DFT results

| crystal | symmetry | functional | result |
|---|---|---|---|
| MgTiO2 | P63/mmc | r²SCAN | volume 9 Å³ per atom |
| SrCaTi2O6 | Cmcm | r²SCAN | energy of formation -3.4 eV per atom |
| CaMg4ZnN4 | P-31m | r²SCAN | energy of formation -0.7 eV per atom |
| Si6Se | Pmma | HSE | calculated least direct gap 0.17 eV; calculated band gap with spin-orbit coupling 0.17 eV |